We ran optB88-vdW//rev-vdW-DF2 on Ru(cyclo[CCHCHCHCHCH])(chd) adsorbed on Ru(0001) precovered with 3.8 CO per nm² (1.59 nm² cell, chd: 1,3-cyclohexadiene) (remark: the same calculation in rev-vdW-DF2 missed its lab check on clean surfaces) and found that its ΔE<sub>f</sub> (vs. Ru(s), CH<sub>4</sub>(g), H<sub>2</sub>(g)) is 10.04 eV and its adsorption energy relative to that on the clean surface (positive = destabilized) is -0.17 eV.

When TaCl5 adsorbed on Si0.5Ge0.5(100)-(2×1), with one Cl on each dimer atom (coverage 0.82 per nm², intact) is calculated with r2SCAN+rVV10 (remark: one random arrangement of the alloy), the adsorption-induced deformation energy of the surface is 0.14 eV, the deformation energy of the adsorbate is 0.20 eV, the interaction energy of the deformed adsorbate and surface is -0.79 eV, the non-local van der Waals contribution to the adsorption energy is -0.43 eV, the change in zero-point energy upon adsorption is 0.01 eV and the largest harmonic wavenumber of the adsorbed species is 418 cm⁻¹.

We ran HSE06 on Fe<sub>Mg</sub> in normal spinel magnesium aluminate and found that its d<sub>min</sub>(Fe–O), q = +1 is 1.88 Å, its iron displacement from the lattice site in the +1 charge state is 0.00 Å, its d<sub>min</sub>(Fe–O), q = 0 is 1.97 Å, its iron displacement from the lattice site in the 0 charge state is 0.00 Å, its d<sub>min</sub>(Fe–O), q = -1 is 2.03 Å and its iron displacement from the lattice site in the -1 charge state is 0.00 Å.

When Cl substituting for Si at the coincidence interface of tetragonal WSi2(110) with Ti-terminated TiN(111) (substituting on the most compressed Si site, one solute atom per 0.71 nm², matched at 4:9 surface cells, rotated by 0.2°, TiN strained by 1.2% and 0.4%) is calculated with r²SCAN (remark: not checked against measurements; an idealized interface, with no sites tried inside the TiN), the solute segregation energy, referenced to a substitutional site in bulk WSi<sub>2</sub> (negative values favour segregation) is -1.57 eV.

We ran vdW-DF2 on DMAS on bare Ta(110) (coverage 0.81 per nm², reacted: split into SiC2H6N (on Ta) and 3 × H (on Ta), 2 Si-H and 1 C-H bonds opened) (remark: the same calculation in r2SCAN+rVV10 missed its lab check; other products may be lower) and found that its adsorption energy with surface reaction, referenced to the gas-phase molecule (exothermic negative) is -3.00 eV.

We ran DD-RSH-CAM on Hf on In's site in InAl7N8 (Cm) (an ordered alloy) and found that its d<sub>min</sub>(Hf–N), q = +1 is 2.01 Å, its hafnium displacement from the lattice site in the +1 charge state is 0.05 Å, its d<sub>min</sub>(Hf–N), q = 0 is 2.02 Å and its hafnium displacement from the lattice site in the 0 charge state is 0.11 Å.

When Si–N bond cleavage in the silicon nitride cluster model Si(OH)<sub>3</sub>-NHSiH<sub>3</sub> by F⁻ with NH<sub>4</sub>⁺ in aqueous solution (3 extra explicit H2O, [preassociated etchant] = 1 M, associative mechanism) is calculated with ωB97M-V/SMD//B3LYP-D4 (remark: this method missed its lab check), the ΔE<sub>elec</sub> of the reactant complex vs. separated reactants is -59.8 kJ/mol, the ΔE<sub>elec</sub> of TS1 (Si-F formation) vs. separated reactants is -38.3 kJ/mol, the electronic energy of intermediate 1 (adduct) referenced to the infinitely separated reactants is -51.9 kJ/mol, the relative electronic energy of TS2 (H transfer, separated reactants as zero) is -25.6 kJ/mol, the electronic energy ΔE of intermediate 2 (adduct) referenced to the free reactants is -55.1 kJ/mol and the electronic energy of the third transition state (Si–N bond breaking with hydrogen transfer) with respect to the isolated reactants is -36.6 kJ/mol.

When nitrogen replacing one silicon atom in the outermost layer of the (210) surface of TiSi terminated by silicon and titanium (axes b < c < a) is calculated with rev-vdW-DF2 (remark: this method missed its lab check on pure metals), the substitution energy E<sub>sub</sub> with NH<sub>3</sub> gas minus 3/2 H<sub>2</sub> as the N reservoir and solid Si as the Si reservoir is 0.55 eV and the impurity segregation energy, E(this site) − E(same site type 5.0 Å deep) is -0.65 eV.

When an In atom (bonded to 5 O; 3.74 Å from the defect) at an O vacancy (charge 0; the missing O was bonded to 2 Ga and 1 Zn; nearest metals Ga at 1.4 Å, Ga at 1.5 Å, Zn at 2.1 Å, Ga at 2.8 Å and Ga at 3.7 Å) in amorphous indium gallium zinc oxide with an atomic ratio of In:Ga:Zn = 2:1:1 is calculated with r²SCAN (remark: such values missed their lab check, which had only other elements; a learned potential made the glass), the nuclear quadrupole interaction constant C_Q(¹¹⁵In) is 116 MHz and the EFG asymmetry parameter η is 0.41.

When Al(acac)I2* → AlI<sub>2</sub>* + acac* on the Al/Sc-terminated Al<sub>3</sub>Sc(111) surface (acac: acetylacetonate) is calculated with optB88-vdW//rev-vdW-DF2 (remark: the same calculation in rev-vdW-DF2 missed its lab check), the activation barrier relative to the adsorbed reactant is 0.74 eV and the transition-state energy relative to the gas-phase reactant is -1.70 eV.

We ran rev-vdW-DF2//r2SCAN+rVV10 on the reaction OH(surface) + HCl(g) → Cl(surface) + H2O(g) on OH-covered anatase TiO<sub>2</sub>(001) with 4.7 nm⁻² on-top OH, after one-for-one Cl-for-OH exchange of 3.1 OH nm⁻² (lateral cell area of 1.28 nm²) (remark: not checked against measurements) and found that its mean differential reaction energy over the range from zero to this coverage is -0.03 eV and its mean reaction energy between 1.6 nm⁻² and this coverage is -0.01 eV.

We ran r2SCAN+rVV10 on B3-type Al<sub>0.75</sub>Sc<sub>0.25</sub>N:Hf with cation-site occupancies of 6.25% Hf and 2.08% compensating vacancies (relaxed lattice parameters and positions (zero stress), one Al<sub>32</sub>Sc<sub>12</sub>Hf<sub>3</sub>N<sub>48</sub> SQS, no configurational averaging) and found that its mean Bader net atomic charge on aluminum is 2.48 e, its mean Bader net atomic charge on scandium is 1.86 e, its mean Bader net atomic charge on hafnium is 2.27 e and its mean Bader net atomic charge on nitrogen is -2.26 e.

When the etch step (*O)SiF3 + HF(g) → *OH + SiF4(g) (HF breaking the last Si-O back bond; once the site has reacted with 1 HF) on a-SiO<sub>2</sub> with 4.1 F atoms/nm² (at the Si atom initially coordinated to three F at 1.56, 1.57 and 1.57 Å and one O at 1.61 Å, breaking the 1.61 Å bond, 1.45 nm² supercell) is calculated with r2SCAN+rVV10 (remark: this method missed its lab check on barriers; one patch of a glass that a learned potential made; one site of one small amorphous model; the surface is metastable, as it has a lower form), the activation energy from the adsorbed state is 0.97 eV, the ΔE<sub>TS</sub> vs. isolated reactants is 0.71 eV and the ΔE‡_rev (adsorbed products → TS) is 1.24 eV.

We ran HSE06 on r2SCAN+rVV10 geometries on GdScO<sub>3</sub> perovskite (epitaxial (001) film, +1% in-plane biaxial strain, P21/m symmetry) (remark: not checked against measurements; 4f levels left out) and found that its calculated E<sub>g</sub> is 6.33 eV.

When the V<sub>O</sub>–N<sub>O</sub> pair in monoclinic zirconia (charge 0, spin 1/2, on the O site with 4 Zr at a mean 2.21 Å and the O site with 3 Zr at a mean 2.09 Å, about C1 symmetry, nucleus: Zr with 6 O at 2.08 to 2.28 Å and 1 N at 2.21 Å, 6.23 Å from the atom with the most spin) is calculated with PBEsol on HSE06 geometries, the integrated spin magnetization in the atom's Voronoi volume is 0.010 electrons.

When polar orthorhombic (Pca21) Hf<sub>0.5</sub>Zr<sub>0.5</sub>O<sub>2</sub> with Gd on 6.25% of the cation sites and compensating vacancies on 1.56% of the O sites (+3% biaxial strain relative to the polar phase's (001) plane, lowest-energy orientation for this phase, one Hf<sub>15</sub>Zr<sub>15</sub>Gd<sub>2</sub>O<sub>63</sub> SQS cell) is calculated with HSE06 on r2SCAN+rVV10 geometries (remark: not checked against measurements; 4f levels left out), the highest occupied level relative to that of the polar Pca2_1 film, aligned at the anions is -0.02 eV and the anion-aligned conduction band edge, with the polar Pca21 film's conduction band edge as zero is 0.06 eV.

We ran HSE06 on Ir<sub>C</sub> in diamond (carbon) and found that its most positive thermodynamically stable charge state is 1 e and its lowest charge state that is stable is -1 e.

When the reaction Ni(CO)3* → Ni(CO)2* + CO* on Si-terminated NiSi2(111) is calculated with r2SCAN+rVV10//rev-vdW-DF2 (remark: this method puts whole depositions too far uphill), the energy of reaction with all species adsorbed separately is 0.37 eV.

We ran rev-vdW-DF2 on Al(CH<sub>2</sub>CHCH<sub>2</sub>)I<sub>2</sub>(ads) on RhAl(110) with Al/Rh termination (remark: this method missed its lab check on binding energies; some starts fell apart, so it may be short-lived) and found that its free energy of adsorption with harmonic vibrational contributions at 200 °C and 10 Pa is -2.00 eV, its free energy of adsorption with harmonic vibrational contributions at 300 °C and 10 Pa is -1.70 eV and its free energy of adsorption with harmonic vibrational contributions at 400 °C and 10 Pa is -1.40 eV.

We ran PBEsol on tetragonal (P42/nmc) ZrO2 with Cr on 12.5% of the cation sites and compensating vacancies on 3.12% of the O sites (stress-free, one quasi-random Zr28Cr4O62 cell) (remark: not checked against measurements; the tetragonal cell is distorted, and is tetragonal only on average) and found that its direction-averaged optical permittivity is 5.83.

When the reaction O2* → 2 O* on Rh(111) precovered with 3.0 CH2CHCH2 per nm² (1.01 nm² cell) is calculated with RPBE//rev-vdW-DF2 (remark: not checked against measurements), the energy of reaction with all species adsorbed separately is -2.35 eV.

When the surface reaction MoI<sub>2</sub>_ads → MoI_ads + I_ads on single-crystal Mo(110) is calculated with rev-vdW-DF2 (remark: this method puts whole depositions too far uphill; a bond is so stretched that an adsorbate may be little more than its pieces), the energy of reaction with all species adsorbed separately is -0.07 eV.

We ran HSE06-D3(BJ)//r2SCAN+rVV10 on the ligand transfer F* + BCl3 → Cl* + BFCl2, which hands Cl to the added Al atom (originally bonded to 5 F) on α-AlF<sub>3</sub> (01-12) surface with one additional AlF<sub>3</sub> unit on it (lateral cell area of 1.92 nm²) (remark: r2SCAN+rVV10 missed its lab check on barriers; a higher saddle may lie on the way; much of the barrier may be the way back from a partly reacted state; the barrier may be largely the molecule's release from another site) and found that its activation energy from the adsorbed state is 1.17 eV, its ΔE<sub>TS</sub> (relative to the separated reactants) is 0.20 eV, its barrier for the reverse step, starting from the adsorbed products is 0.91 eV and its highest overall barrier between any state and a later state, with the desorption step counted is 1.17 eV.

We ran r2SCAN+rVV10 on Nb,N-codoped t-ZrO<sub>2</sub> (P42/nmc) with 12.5% Nb on the cation sublattice and 6.25% N on the anion sublattice (relaxed lattice parameters and positions (zero stress), one Zr<sub>28</sub>Nb<sub>4</sub>O<sub>60</sub>N<sub>4</sub> SQS, no configurational averaging) and found that its average Z*<sub>Born</sub>(Nb) is 5.99 e, its average Z*<sub>Born</sub>(Zr) is 5.51 e, its average Z*<sub>Born</sub>(O) is -2.75 e and its average Z*<sub>Born</sub>(N) is -3.22 e.

We ran r2SCAN+rVV10//rev-vdW-DF2 on loss of one Cl atom from adsorbed SiCl<sub>3</sub>I to the surface, forming SiCl<sub>2</sub>I* and Cl*, on Si-terminated Mo<sub>3</sub>Si(110) (remark: the same calculation in rev-vdW-DF2 missed its lab check; DFT didn't follow the whole path) and found that its transition-state energy relative to the gas-phase reactant is -0.55 eV.

We ran PBE0-D3(BJ)/SMD//B3LYP-D4 on Ge–O bond cleavage in Ge(OH)<sub>3</sub>-OGeH<sub>3</sub> (a cluster model of GeO<sub>2</sub>) by H<sub>2</sub>O<sub>2</sub> in aqueous solution with the reagent's O–O bond left intact (1 M etchant, 3 more waters treated explicitly, associative channel) (remark: this method missed its lab check) and found that its Gibbs free energy of activation ΔG‡ at 25 °C for the greatest climb from the reactants or any previously reached minimum is 53.5 kJ/mol and its log₁₀(k<sub>TST</sub>/s⁻¹) per bond (25 °C, [etchant] = 1 M) is 3.4.

We ran r²SCAN on Si3N4 (P63/m) (β-Si3N4-type structure, in tension along [0001], other stresses relaxed) and found that its Si-N bond length (most elongated bond of this type) under a tensile strain of 0% is 1.735 Å, its Si-N bond length (most elongated bond of this type) under a tensile strain of 1% is 1.743 Å, its Si-N bond length (most elongated bond of this type) under a tensile strain of 2.5% is 1.754 Å, its Si-N bond length (most elongated bond of this type) under a tensile strain of 5% is 1.775 Å, its Si-N bond length (most elongated bond of this type) under a tensile strain of 7.5% is 1.796 Å and its Si-N bond length (most elongated bond of this type) under a tensile strain of 10% is 1.819 Å.

When the aqueous reaction Si(NH2)4 + H2O → NH3 + Si(OH)(NH2)3 (undissociated molecules at 1 mol/L in pure water, no explicit solvent) is calculated with r2SCAN-D4/SMD//B3LYP-D4 (remark: checked against only a few measurements), the Δ<sub>r</sub>G(25 °C) is -53.6 kJ/mol.

When C54 titanium disilicide (a < b < c axis setting) is calculated with RPBE (remark: not checked against measurements), the ρλ along the a axis at constant λ is 10.9 ×10⁻¹⁶ Ω m², the resistivity–mean free path product for transport along b, constant-λ approximation is 12.3 ×10⁻¹⁶ Ω m², the ρ₀λ product along c (constant mean free path approximation) is 14.1 ×10⁻¹⁶ Ω m² and the orientation-averaged ρ₀λ figure of merit in the constant-mean-free-path approximation is 12.3 ×10⁻¹⁶ Ω m².

When gaseous MoMeCl4 (name: tetrachloro(methyl)molybdenum) is calculated with binary-encounter-Bethe (BEB) theory on Hartree-Fock orbitals with an ωB97M-V threshold (remark: not checked against measurements; Hartree-Fock's electronic state may differ from DFT's), the peak total electron-impact ionisation cross-section is 18.7 Å² and the electron energy at the ionization cross section maximum is 74 eV.

We ran r²SCAN on an O atom (bonded to 2 Ga and 1 Zn at 1.83 to 2.02 Å) in low-density a-InGaZnO<sub>4</sub> model with ρ = 4.75 g·cm⁻³ (defect-free, melt-quenched sample 3) (remark: such values missed their lab check; a learned potential made the glass) and found that its ¹⁷O QCC (C_Q) is 5.86 MHz and its EFG asymmetry parameter η is 0.38.

When the ligand transfer F* + AlCl(CH3)2 → Cl* + AlF(CH3)2, which hands Cl to a top Ga atom (originally bonded to 5 F) on GaF<sub>3</sub>(01-12) at its fivefold site (lateral cell area of 2.01 nm²) is calculated with rev-vdW-DF2//r2SCAN+rVV10 (remark: r2SCAN+rVV10 missed its lab check on barriers; no saddle was found; the ligand ends on another atom), the activation energy from the adsorbed state is 1.52 eV.